DFT results

* tetragonal Zr2Co5GaB2 in P4/mbm: r2SCAN modulus of rigidity 105 GPa, E 267 GPa, Poisson's ratio 0.27, mass density 8.22 g/cc, bulk modulus B 192 GPa, elastic anisotropy index Aᵁ 0.36
* orthorhombic Au8Ga in Immm: r2SCAN elastic constant C11 155 GPa, elastic constant C12 144 GPa, elastic constant C13 142 GPa, elastic constant C22 169 GPa, elastic constant C23 136 GPa, elastic constant C33 153 GPa
* tetragonal La2YPd2 in P4/mbm: r2SCAN bare intraband plasma frequency ħω_p 2.64 eV, minimum unscreened ħω_p over polarizations 2.44 eV, lowest volume plasmon energy Ep 10.48 eV, localised surface plasmon Q factor (−ε1/ε2) for 633 nm light 0.21, solar absorptance of an opaque sample 41 %, visible light transmittance of a 10 nm film 28 %
* pyrochlore Gd2Hf2O7: r2SCAN 5d orbital population per Gd atom (occupied states) 1.1, DOS-weighted average of E − E_VBM over occupied Gd 5d states -2.67 eV, 4f orbital population per Gd atom (occupied states) 7.1, DOS-weighted average of E − E_VBM over occupied Gd 4f states -2.68 eV, 5d orbital population per Hf atom (occupied states) 1.7, DOS-weighted average of E − E_VBM over occupied Hf 5d states -3.14 eV
* tetragonal TaPt9Al2 in P4/mmm: r2SCAN reflectivity (450 nm) 61 %, reflectivity (550 nm) 61 %, reflectivity (633 nm) 58 %, reflectivity (650 nm) 58 %
* HfNb2Al4 in I4/mmm: r2SCAN computed energy gap including spin-orbit interaction 0.00 eV
* Ba6PN2F3 in C2/m: r2SCAN+rVV10 elastic constant C46 9.5 GPa
* Ba2ScPuO6 in Fm-3m: r2SCAN+U main component Vzz of the EFG tensor at Ba 0.00 ×10²¹ V/m², main component Vzz of the EFG tensor at Sc 0.00 ×10²¹ V/m², main component Vzz of the EFG tensor at O 1.67 ×10²¹ V/m², quadrupole asymmetry parameter for oxygen 0.00, O quadrupolar coupling constant CQ (absolute value) 1.03 MHz, highest NQR transition frequency for O 0.309 MHz
* rhombohedral K4LiCe3Se8 in R-3m: r2SCAN+rVV10 net spin moment 0.06 μB/atom
* rhombohedral Rh3IrB3 in R-3: r2SCAN closest B–B contact distance 1.94 Å, nearest-neighbour Rh–B distance 2.08 Å, nearest-neighbour Ir–B distance 2.16 Å
* triclinic NaTcCl4 in P-1: r2SCAN+rVV10 average electron effective mass 9.40 m₀
* monoclinic ZrSeS2 in P2_1/m: GW (G₀W₀@r2SCAN) computed smallest valence-to-conduction band separation at the same k-point 1.64 eV, quasi-particle pole strength at the valence band top 0.77, CBM quasiparticle weight Z 0.77, computed energy gap including spin-orbit interaction 1.55 eV, computed smallest direct gap including spin–orbit coupling (SOC) 1.59 eV
* orthorhombic BaNd2O4 in Pnma: r2SCAN 5p orbital population per Ba atom (occupied states) 5.9, DOS-weighted average of E − E_VBM over occupied Ba 5p states -10.81 eV, 5d orbital population per Nd atom (occupied states) 1.3, DOS-weighted average of E − E_VBM over occupied Nd 5d states -1.74 eV, 2p orbital population per O atom (occupied states) 5.0, DOS-weighted average of E − E_VBM over occupied O 2p states -1.16 eV
* tetragonal Y4ScIn5 in P4/mmm: r2SCAN lightness in the CIE L*a*b* color space 81, a* 1, b* value -1, C* value in CIELAB color space 1
* monoclinic Sr2Pd2Ga3 in C2/m: r2SCAN imaginary part of the interband dielectric function at 0.5 eV 64, imaginary part of the interband dielectric function at 0.75 eV 35, imaginary part of the interband dielectric function at 1 eV 27, imaginary part of the interband dielectric function at 1.25 eV 20, imaginary part of the interband dielectric function at 1.5 eV 17, imaginary part of the interband dielectric function at 2 eV 13
* monoclinic Tl3CaPu2Te6 in C2/m: r2SCAN+rVV10 computed energy gap including spin-orbit interaction 0.00 eV
* tetragonal Sr2CaZn3 in P4/mmm: r2SCAN lightness in the CIE L*a*b* color space 82, a* 0.00, b* value 0.00, C* value in CIELAB color space 0.00
* monoclinic K5InI6 in C2/m: r2SCAN+rVV10 E above hull 14 meV per atom, cohesive energy (E_coh) 2.82 eV atom⁻¹, mass density 3.47 g/cc, E_form (SOC) -1.469 eV atom⁻¹
* K2MnSnCl6 in P-1: r2SCAN+U+rVV10 conduction-band effective mass 10° off the ac-plane normal 0.61 m₀, electron effective mass along a direction 7° from [10−1] 1.2 m₀, electron effective mass along a direction 11° from [1−11] 2.5 m₀
* orthorhombic Hf4AgN2 in Cmcm: r2SCAN 5d orbital population per Hf atom (occupied states) 2.8, centroid of the occupied Hf 5d PDOS (EF = 0) -2.67 eV, 4d orbital population per Ag atom (occupied states) 9.6, centroid of the occupied Ag 4d PDOS (EF = 0) -5.91 eV, 2p orbital population per N atom (occupied states) 4.1, centroid of the occupied N 2p PDOS (EF = 0) -5.21 eV
* Zr2Co2In in P4/mbm: r2SCAN PDOS(EF) of zirconium 4d orbitals per eV per atom of Zr 0.90, PDOS(EF) of cobalt 3d orbitals per eV per atom of Co 0.54, PDOS(EF) of indium 5s orbitals per eV per atom of In 0.024, PDOS(EF) of indium 5p orbitals per eV per atom of In 0.32
* orthorhombic CsPaTeO6 in Imma: r2SCAN effective mass of electrons along the crystallographic a axis 1.6 m₀, effective electron mass in the b direction 2.1 m₀, me* along c 2.4 m₀
* TbHP4O12 in P21/c: r2SCAN (remark: 4f levels left out) linear pressure coefficient of Eg 79.6 meV/GPa, computed dE_g/d ln V -2.84 eV, computed derivative of the smallest direct gap with respect to ln V -3.36 eV, bulk modulus B 35.6 GPa
* trigonal Ba3CrU2S9 in P-3m1: r2SCAN+rVV10 mean atomic volume 25.4 Å³/atom